adsorbed CH3CHCH2 on Al-terminated RuAl(100) was studied in rev-vdW-DF2, where its change in zero-point energy upon adsorption equals -0.02 eV, its Bader net charge Q_ads equals -1.45 e, its work function change upon adsorption at one adsorbate per 1.07 nm² equals 0.51 eV and its upper end of the adsorbate's harmonic vibrational spectrum equals 2956 cm⁻¹.
adsorbed CH3CHNCH3 on Al/Sc-terminated Al3Sc(111) was studied in rev-vdW-DF2, where its change in zero-point energy upon adsorption equals 0.03 eV, its Bader net charge Q_ads equals -1.46 e, its work function change upon adsorption at one adsorbate per 1.16 nm² equals -0.50 eV and its upper end of the adsorbate's harmonic vibrational spectrum equals 2990 cm⁻¹.
Within rev-vdW-DF2, Rh(111) with adsorbed CH3Cl is found to have a change in zero-point energy upon adsorption of 0.02 eV, a Bader net charge Q_ads of 0.07 e, a work function change upon adsorption at one adsorbate per 1.01 nm² of -0.83 eV and an upper end of the adsorbate's harmonic vibrational spectrum of 3079 cm⁻¹.
Within rev-vdW-DF2, Cu(hfac)(cod) adsorbed on Al-terminated θ-CuAl2(001) (cod: 1,5-cyclooctadiene, hfac: hexafluoroacetylacetonate) (remark: a bond is so stretched that an adsorbate may be little more than its pieces; some starts fell apart, so it may be short-lived) is found to have a change in zero-point energy upon adsorption of -0.06 eV, a Bader net charge Q_ads of -2.54 e, a work function change upon adsorption at one adsorbate per 1.83 nm² of -0.27 eV and an upper end of the adsorbate's harmonic vibrational spectrum of 3102 cm⁻¹.
Mo(110) with adsorbed SiBr2 was studied in rev-vdW-DF2 (remark: some starts fell apart, so it may be short-lived), where its change in zero-point energy upon adsorption equals 0.02 eV, its Bader net charge Q_ads equals -0.59 e, its work function change upon adsorption at one adsorbate per 1.12 nm² equals 0.13 eV and its upper end of the adsorbate's harmonic vibrational spectrum equals 359 cm⁻¹.
Within rev-vdW-DF2, C2H6 adsorbed on Si-terminated ZrSi2(021) (axes c < a < b) is found to have a change in zero-point energy upon adsorption of 0.01 eV, a Bader net charge Q_ads of -0.04 e, a work function change upon adsorption at one adsorbate per 0.92 nm² of -0.12 eV and an upper end of the adsorbate's harmonic vibrational spectrum of 3008 cm⁻¹.
Within rev-vdW-DF2, adsorbed SiF3CH3 on Si-terminated CoSi2(111) is found to have a change in zero-point energy upon adsorption of 0.01 eV, a Bader net charge Q_ads of -0.06 e, a work function change upon adsorption at one adsorbate per 1.12 nm² of 0.06 eV and an upper end of the adsorbate's harmonic vibrational spectrum of 3036 cm⁻¹.
Within rev-vdW-DF2, Ni(111) with adsorbed CH4 is found to have a change in zero-point energy upon adsorption of 0.02 eV, a Bader net charge Q_ads of -0.02 e, a work function change upon adsorption at one adsorbate per 0.85 nm² of -0.10 eV and an upper end of the adsorbate's harmonic vibrational spectrum of 3049 cm⁻¹.